{"compound": "GaTe (gallium(II) telluride)", "system": "substitutional bromine impurity at the tellurium site in a sheet, 1 in 18", "method": "PBE+D3", "remark": "doubtful: it includes the strain energy of another functional's geometry", "substitution energy [eV]": 0.2}
{"compound": "Y2ScTl9", "space_group": "P-3m1", "method": "WC", "computed band gap [eV]": 0.0}
{"compound": "ZrTi2VSi4", "space_group": "#47", "method": "PET-OMat-S (machine-learned potential)", "volume [Å³ per atom]": 15}
{"compound": "rock-salt SrO", "space_group": "Fm-3m", "system": "(110) surface, 3.6 Å film", "method": "GGA-PBEsol", "electron affinity [eV]": 1.3, "experiment": "SrO (Fm-3m): electron affinity 1 eV"}
{"compound": "AgGaSeTe", "space_group": "#9", "system": "(010)-oriented surface, 12.9 Å film", "method": "GGA-PBEsol", "mean distance to the nearest neighbour [Å]": 2.522, "distance between the film's outermost nuclei [Å]": 11.96, "shortest distance between two atoms [Å]": 2.412}
{"compound": "WGeSi", "space_group": "P4/mmm", "method": "GGA-PBEsol", "lattice constant a [Å]": 3.257, "lattice constant c [Å]": 8.015}
{"compound": "ordered Hf0.25Ti0.75N", "space_group": "#166", "system": "substitutional tungsten impurity at the titanium site (site 2 of 2), 1 in 12", "method": "GGA-PBE", "lattice constant a [Å]": 3.072, "lattice constant c [Å]": 29.88, "mean distance from the doped site to its 6 nearest neighbours [Å]": 2.182, "change in volume per atom [%]": 0.287}
{"compound": "face-centered cubic ruthenium metal", "system": "(111)-oriented surface, 10.9 Å film", "method": "GGA-PBE", "density of states within about 0.2 eV of the Fermi level [states/eV per atom]": 1.304}
{"compound": "RbWO3", "space_group": "#221", "method": "LDA (VWN)", "density of states within about 0.4 eV of the Fermi level [states/eV per atom]": 0.205}
{"compound": "Si6C5Ge", "space_group": "#8", "system": "neutral antisite silicon on the carbon sublattice (site 5 of 5), 24-atom cell, from the pure elements", "method": "vdW-DF-cx", "remark": "doubtful: it includes the strain energy of another functional's geometry", "defect formation energy [eV]": 3.1}
{"compound": "Ge3C", "space_group": "#10", "system": "neutral vacant carbon site, 32-atom cell", "method": "GFN1-xTB (tight binding)", "density of states within about 0.4 eV of the Fermi level [states/eV per atom]": 0.204}
{"compound": "BeCdHgSe3", "space_group": "P3m1", "system": "Al substituting for Be, 1 in 4", "method": "r²SCAN", "lattice constant a [Å]": 4.134, "lattice constant c [Å]": 10.48, "mean distance from the doped site to its 4 nearest neighbours [Å]": 2.504, "change in volume per atom [%]": 3.713}
{"compound": "ordered HfS0.5Se0.75Te0.75", "space_group": "#156", "system": "neutral vacant hafnium site (site 4 of 4), 36-atom cell", "method": "vdW-DF-cx", "density of states within about 0.4 eV of the Fermi level [states/eV per atom]": 0.183}
{"compound": "YNbO4 (yttrium orthoniobate)", "space_group": "#13", "system": "(001)-oriented surface, 7.9 Å film", "method": "RPBE", "electron affinity [eV]": 3.2}
{"compound": "LiBeAs", "space_group": "#129", "system": "(100)-oriented surface, 5.6 Å film", "method": "SCAN", "remark": "doubtful: it includes the strain energy of another functional's geometry", "surface energy [J/m²]": 0.7}
{"compound": "LaGd3O6", "space_group": "#6", "method": "GGA-PBE", "largest spin moment on one atom [μB]": 6.780}
{"compound": "Ti2Mo2CN", "space_group": "#119", "system": "(100)-oriented surface, 8.4 Å film", "method": "LDA", "computed band gap [eV]": 0.0}
{"compound": "α-Sn", "space_group": "Fd-3m", "method": "GGA-PBE", "lattice constant a [Å]": 6.655, "density [g/cm³]": 5.350, "mean distance to the nearest neighbour [Å]": 2.882, "mean distance from Sn to its 4 nearest neighbours [Å]": 2.882, "experiment": "a = 6.489 Å (alpha), density 5.75 g/cm³ (grey tin, 293 K)"}
{"compound": "YScIn2N4", "space_group": "#25", "method": "LDA", "energy of formation [eV per atom]": -1.1}
{"compound": "β-NaFeO2-type magnesium silicon nitride", "method": "GGA-PBE", "energy of formation [eV per atom]": -1.1}
{"compound": "fluorite-type Al2Cu", "system": "(110)-oriented surface, 10.1 Å film", "method": "GGA-PBEsol", "surface energy [J/m²]": 1.4}
{"compound": "YScN2", "space_group": "P3m1", "system": "Pb substituting for Y (site 1 of 3), 1 in 9", "method": "LDA", "remark": "doubtful: the moment doesn't fit the electron count, so bands are partly filled on this k-mesh", "net spin moment of the cell [μB]": 0.618, "largest spin moment on one atom [μB]": 0.131}
{"compound": "α-quartz silicon dioxide", "space_group": "#152", "system": "(10-10)-oriented surface, 7.2 Å film", "method": "HSE06@PBE", "electron affinity [eV]": 4.9, "experiment": "SiO2 (phase not stated): electron affinity 0.9 eV"}
{"compound": "ordered Cs0.5Rb0.5I", "system": "(11-20) thin film, about 11 Å thick ({110} on the underlying cubic axes), with Na for the outermost Rb", "method": "GGA-PBE", "electron affinity [eV]": 2.0}
{"compound": "Al4HfZrC5", "space_group": "R3m", "system": "neutral Hf-on-Al antisite (site 2 of 4), 33-atom cell, from the pure elements", "method": "GGA-PBE", "defect formation energy [eV]": -0.5}
{"compound": "HfSeTe", "system": "P substituting for Se in a sheet, under +2.4% of biaxial strain in its plane, 12.5% P", "method": "GGA-PBE", "height between the outermost atoms [Å]": 3.639, "mean distance from the doped site to its 3 nearest neighbours [Å]": 2.538, "change in area per atom [%]": 0.000}
{"compound": "ordered NbAs0.5P0.5", "space_group": "#44", "system": "(010)-oriented surface, 3.4 Å film", "method": "GGA-PBEsol", "ionization potential [eV]": 4.9}
{"compound": "ordered WS1.5Se0.5", "space_group": "#156", "system": "neutral vacant tungsten site (site 2 of 4), 36-atom cell", "method": "PBE+D3(BJ)", "mean outward shift of the defect site's first shell of neighbours [Å]": -0.032, "largest shift of a host atom [Å]": 0.121}
{"compound": "ScBi2FeO6", "space_group": "R3", "system": "Al substituting for Fe, 1 in 4", "method": "GGA-PBEsol", "remark": "not the ground state", "lattice constant a [Å]": 5.615, "lattice constant c [Å]": 13.99, "mean distance from the doped site to its 6 nearest neighbours [Å]": 1.956, "change in volume per atom [%]": -1.443}
{"compound": "Ga2NP", "space_group": "R3m", "system": "(11-20) surface, 7.1 Å film", "method": "GGA-PBE", "electron affinity [eV]": 4.4}
{"compound": "TiNbSi4", "space_group": "#22", "system": "(110)-oriented surface, 6.2 Å film", "method": "GGA-PBEsol", "work function [eV]": 4.2}
{"compound": "CaAu2Cd", "space_group": "Fm-3m", "system": "(110) surface, 4.9 Å film", "method": "AM05", "surface energy [J/m²]": 0.9}